{"formula": "ScTa2C3 (scandium tantalum carbide)", "sg": "Immm, #71", "xc": "r2SCAN", "shear modulus [GPa]": 217, "Young's modulus [GPa]": 518}
{"formula": "CsTaTeO6", "sg": "Imma", "xc": "HSE06", "computed band gap [eV]": 4.17}
{"formula": "intermetallic HfPt5Al", "sg": "P4/mmm, #123", "case": "(111) slab", "xc": "r2SCAN", "work function [eV]": 4.90}
{"formula": "TiTaN2 (titanium tantalum nitride)", "sg": "R3m, #160", "xc": "r2SCAN", "formation energy [eV/atom]": -1.55}
{"formula": "Ni5Sb4O15", "sg": "P-3, #147", "xc": "r2SCAN", "density [g/cm³]": 6.61, "energy above competing phases [meV/atom]": 89, "cohesive energy [eV/atom]": 4.51, "states at Fermi level [per eV per atom]": 0.16}
{"formula": "Ba6Ti4O15", "sg": "P4/nmm, #129", "xc": "r2SCAN+U+rVV10", "computed least direct gap [eV]": 2.32}
{"formula": "Pb12O17 (lead oxide)", "sg": "P2/m, #10", "xc": "PBEsol", "formation energy [eV/atom]": -1.01}
{"formula": "intermetallic ErZrNi", "sg": "Pnma, #62", "case": "(010) slab, NM calculation", "xc": "r2SCAN+rVV10", "surface energy [J/m2]": 1.79}
{"formula": "intermetallic BaOs4Al4", "sg": "P4/nmm, #129", "xc": "r2SCAN", "shear modulus [GPa]": 46, "Young's modulus [GPa]": 111}
{"formula": "Ru4TiBa6CsO18", "sg": "P-3m1, #164", "case": "face: (0 0 1)", "xc": "PBEsol", "share of the equilibrium shape on {001} [%]": 59}
{"formula": "Nb2Ni7", "sg": "C2/m", "xc": "r2SCAN", "mean energy of a set of vacancies [eV]": 1.76}
{"formula": "Zn7OsW8O32 (zinc osmium tungsten oxide)", "sg": "P2, #3", "xc": "r2SCAN+U", "bulk modulus [GPa]": 171}
{"formula": "intermetallic Pt6SnBi", "sg": "Cmcm, #63", "xc": "r2SCAN", "density [g/cm³]": 17.81, "energy above competing phases [meV/atom]": 67, "cohesive energy [eV/atom]": 5.15, "states at Fermi level [per eV per atom]": 0.55}
{"formula": "CrTe7O16", "sg": "P1, #1", "xc": "r2SCAN", "largest atomic moment [μB]": 2.40, "magnetisation [T]": 0.00, "lead of parallel spins over the best other order [meV per magnetic atom]": -2}
{"formula": "AlBe3Cu3SiTe8", "sg": "P-4, #81", "case": "(102) slab", "xc": "r2SCAN+rVV10", "remark": "may be polar", "surface energy [J/m2]": 0.60}
{"formula": "GaGeS", "sg": "R-3m", "xc": "optB86b-vdW", "net magnetic moment [μB/atom]": 0.00}